PBEsol+DMFT predicts that Ir substituting for Al (next to 9 Al and 3 Mn) in γ2-Mn5Al8 [R3m] (1 in 16) has a largest screened d-shell local moment in the paramagnetic phase of 2.900 Bohr magnetons and a largest instantaneous d-shell magnetic moment of 3.215 Bohr magnetons.

rev-vdW-DF2 gives Pt substituting for Ag in Mg₄PdAg₂ [R-3m] (on 1 of 8 sublattice sites) (remark: doubtful: it includes the strain energy of another functional's geometry) a substitutional energy of -1.43 eV.

PBEsol gives the (110) surface of W2IrRh [P4/mmm] (3.9 Å film) an electron work function of 4.64 eV.

HSE12 predicts that the (101) surface of Ga₈Sn [I4/mmm] (8.0 Å thick film) has a computed E_gap of 0.00 eV.

PBEsol gives the (110) surface of Hf₃Mn₂Ir [P4/mmm] (8.9 Å thick film) a density of electronic states g(E) within roughly 0.2 eV on either side of the Fermi level of 0.910 states/eV per atom, a spin polarisation near the Fermi level of -57.06 % and a maximum spin magnetic moment on a single atom of 2.487 Bohr magnetons.

LAK gives the (100) surface of orthorhombic ZnSnN2 [Pna21] (8.8 Å film) (remark: doubtful: it includes the strain energy of another functional's geometry) a surface energy of 1.62 J m⁻².

RS-DDH predicts that Ruddlesden-Popper Ba₂SnO₄ [I4/mmm] has a computed maximum gap around the Fermi energy of 5.099 eV and a computed E_LUMO − E_HOMO of 5.099 eV.

PBEsol gives RbNaMg₂P₂ [P4mm] an isotropic shear modulus μ (Hill approximation) of 15.94 GPa, an E_Hill of 39.50 GPa, an elastic stiffness coefficient c11 of 77.29 GPa and an elastic stiffness coefficient c12 of 6.75 GPa.

r²SCAN+SOC predicts that Rb₂RuCl₄Br₂ [I4/mmm] has a maximum spin magnetic moment on a single atom of 1.502 Bohr magnetons and a max. abs. orbital moment on a single atom of 0.270 Bohr magnetons.

MACE-MPA-0+D3(BJ) (machine-learned potential) gives a neutral S-site vacancy (site 2 of 3) in Mo₃S₃Se₂Te [P3m1] (36-atom supercell, elemental reference states) a formation enthalpy of 3.30 eV.

RS-DDH predicts that Pb substituting for In (site 1 of 2) in InVO₄-I (on 1 of 4 sublattice sites) has a computed maximum gap around the Fermi energy of 1.898 eV, a computed E_LUMO − E_HOMO of 1.813 eV, a M_tot per cell of 1 Bohr magnetons and a maximum spin magnetic moment on a single atom of 0.332 Bohr magnetons.

r²SCAN gives a neutral Ni-site vacancy in YNi₂Ga [P6₃/mmc] (32-site supercell) an avg. 1NN radial relaxation around the defect (+ outward, − inward) of -0.003 angstrom and a displacement d_max of the most displaced host atom of 0.142 angstrom.

MACE-MPA-0 (machine-learned potential) gives a neutral Ge-on-In antisite in Ge₂BiInTe₅ [P3m1] (36-atom supercell, elemental reference states) (remark: doubtful: it includes the strain energy of another functional's geometry) a formation enthalpy of 0.32 eV.

r²SCAN gives P substituting for O in LaRu4Cu3O12 [Im-3] (1 in 24) a lattice parameter a of 7.516 angstrom, a doped-site bond distance d_avg, averaged over the 3 nearest neighbours of 2.097 angstrom and a lattice volume change on a per-atom basis of 2.616 %.

PBEsol gives Zn₃Cd₅Te₈ [P1] a mass density of 4.944 g/cm3, a mean nearest-neighbor separation of 2.682 angstrom, a lattice parameter a of 8.319 angstrom, a b of 8.670 angstrom, a unit-cell edge length c of 8.894 angstrom and a mean separation ⟨d⟩ between zinc and its 4 closest neighbors of 2.668 angstrom.

HSE06 predicts that Zn substituting for Al in Al2CS [P-4m2] (1 in 16) (remark: doubtful: it includes the strain energy of another functional's geometry) has a substitutional energy of 2.99 eV.